With r2SCAN, we obtain for Zn7STe6 [R-3m] a D(E) averaged from about 0.4 eV below to about 0.4 eV above E_F of 0.371 states/eV per atom.
Calculations on Zr3Bi2Sb [Cmcm] (-1.5% uniaxial strain along [010]) with SOGGA yield a D(E) averaged from about 0.4 eV below to about 0.4 eV above E_F of 0.648 states/eV per atom.
With LDA, we obtain for monoclinic Pd2SeS3 [P2_1] (-0.8% biaxial strain in the (001) plane) a D(E) averaged from about 0.4 eV below to about 0.4 eV above E_F of 0.152 states/eV per atom.
Calculations on monoclinic Au8Zn2Cd [C2/m] with LDA yield a D(E) averaged from about 0.4 eV below to about 0.4 eV above E_F of 0.263 states/eV per atom.
With PBEsol, we obtain for monoclinic Y4CoRh5Sn4 [Pm] (on the lattice of Sc4CoRh5Sn4) (remark: doubtful: the average over energy may be far from the value at the Fermi level itself, and can even change the other way) a D(E) averaged from about 0.4 eV below to about 0.4 eV above E_F of 0.549 states/eV per atom.
Calculations on tetragonal Ta2TiWCo8 [P-4m2] (at 6 GPa) with PBEsol yield a D(E) averaged from about 0.4 eV below to about 0.4 eV above E_F of 1.430 states/eV per atom, a spin polarisation of the electronic states near the Fermi level of -6.39 % and a highest spin magnetic moment among all atomic sites of 0.218 μB.
Calculations on monoclinic HfV2SnS8 [P2/m] (spins ferromagnetic) with r²SCAN+D3(BJ) yield a D(E) averaged from about 0.4 eV below to about 0.4 eV above E_F of 0.378 states/eV per atom, a spin polarisation of the electronic states near the Fermi level of 79.44 % and a highest spin magnetic moment among all atomic sites of 1.234 μB.
With SCAN+rVV10, we obtain for Ta11Cr [Cmmm] a D(E) averaged from about 0.4 eV below to about 0.4 eV above E_F of 1.236 states/eV per atom.
With M06-SX, we obtain for trigonal Ag8CuSn3 [P3m1] (at 2 GPa) (remark: doubtful) a D(E) averaged from about 0.4 eV below to about 0.4 eV above E_F of 0.206 states/eV per atom.
With PBEsol, we obtain for tetragonal Mo3Co4Ni5 [P4/mmm] (-2.25% uniaxial strain along [110], other dimensions held) a D(E) averaged from about 0.4 eV below to about 0.4 eV above E_F of 1.240 states/eV per atom, a ΔE vs. the undeformed cell of 8.254 meV atom⁻¹ and a σ_uniaxial (tensile > 0) of -10.69 GPa.
Calculations on monoclinic FeCSi [C2/m] (spins ferromagnetic) with optB86b-vdW yield a D(E) averaged from about 0.4 eV below to about 0.4 eV above E_F of 0.469 states/eV per atom, a spin polarisation of the electronic states near the Fermi level of -7.98 % and a highest spin magnetic moment among all atomic sites of 0.485 μB.
Calculations on trigonal TaWN2 [P-3m1] with revTPSS yield a D(E) averaged from about 0.4 eV below to about 0.4 eV above E_F of 0.361 states/eV per atom.